a-InGaZnO4 (cooling rate 270 K/ps), O atom (bonded to 1 In and 2 Ga; 2.37 Å from the defect) at interstitial H (charge -1; as a hydroxyl; nearest metals Zn at 2.1 Å, Ga at 2.3 Å, Ga at 2.5 Å, In at 2.9 Å and In at 3.2 Å)
functional: r²SCAN
remark: such values missed their lab check; a learned potential made the glass; metals trap two of the electrons, and in HSE06 such forms are almost never as stable as charge +1; includes a lasting rearrangement of the glass
¹⁷O C_Q: 4.27 MHz
asymmetry parameter of the nuclear quadrupole interaction: 0.80